Simulation summary

[PBEsol] GeSi3 [R3m], (11-20) surface, 7.8 Å film, hydrogen-capped: VBM depth below vacuum = 4.6 eV